Calculated properties

trigonal diplatinum silicide (P31m, No. 157), gold-for-platinum substitution (AuPt) (11-fold site), sublattice concentration 1/18 by HSE → density of states within about 0.4 eV of the Fermi energy 0.100 states/eV per atom
tetragonal TaNb14Mo (P4/mmm, No. 123), neutral nitrogen interstitial (N_{i}), supercell of 32 atoms by GGA-PBEsol → density of states within about 0.4 eV of the Fermi energy 1.093 states/eV per atom
TaNb2Mo9 (Immm) by DFT-LDA → density of states within about 0.4 eV of the Fermi energy 0.529 states/eV per atom
monoclinic Ag2Cu3Al5 (Cm, No. 8) by GGA-PBEsol → density of states within about 0.4 eV of the Fermi energy 0.228 states/eV per atom
γ-Ag9In4, neutral silver self-interstitial (Ag_{i}), supercell of 52 atoms by r²SCAN (remark: doubtful) → density of states within about 0.4 eV of the Fermi energy 0.246 states/eV per atom
tetragonal SrIn4Ga3 (P4/mmm, No. 123), lithium-for-gallium substitution (LiGa) (5-fold site), sublattice concentration 1/12 by HSE → density of states within about 0.4 eV of the Fermi energy 0.287 states/eV per atom
tetragonal Rh5Sn7 (I4mm, No. 107) by r²SCAN → density of states within about 0.4 eV of the Fermi energy 0.391 states/eV per atom
monoclinic Ti2B3 (C2/c, No. 15), aluminum-for-boron substitution (AlB) (site 3 of 3), sublattice concentration 1/30 by HSE12 → density of states within about 0.4 eV of the Fermi energy 0.192 states/eV per atom
Ga5N3P2 (R3m) by r²SCAN → density of states within about 0.4 eV of the Fermi energy 0.043 states/eV per atom
monoclinic Ca3Pt6PdB2 (C2/m, No. 12), neutral platinum vacancy defect (VPt) (12-fold site), supercell of 36 atoms by r2SCAN+SOC → density of states within about 0.4 eV of the Fermi energy 0.270 states/eV per atom
ScPt6Zn (P4/mmm), Cd substituting for Zn, 1 in 4 by r2SCAN+SOC → density of states within about 0.4 eV of the Fermi energy 0.676 states/eV per atom
2H-niobium disulfide (P6_3/mmc, No. 194), scandium-for-niobium substitution (ScNb), dopant: Sc, 25% by LDA (VWN) → density of states within about 0.4 eV of the Fermi energy 0.690 states/eV per atom
monoclinic Y3GeTe2 (C2/m, No. 12), hafnium-for-yttrium substitution (HfY) (site 2 of 2), sublattice concentration 1/18 by r²SCAN → density of states within about 0.4 eV of the Fermi energy 0.341 states/eV per atom
cubic ScAgCuAl (F-43m, No. 216), neutral silver on the aluminum site (AgAl), supercell of 32 atoms by r²SCAN → density of states within about 0.4 eV of the Fermi energy 0.414 states/eV per atom
trigonal PdPtSb2 (P-3m1, No. 164), silicon-for-antimony substitution (SiSb), sublattice concentration 1/18 by GGA-PBEsol → density of states within about 0.4 eV of the Fermi energy 0.463 states/eV per atom
Mn3Fe9Co2Ni (Cm) by r²SCAN → density of states within about 0.4 eV of the Fermi energy 0.752 states/eV per atom, spin polarisation in the vicinity of the Fermi level -57.25 %, maximum atom-resolved spin moment 3.470 Bohr magnetons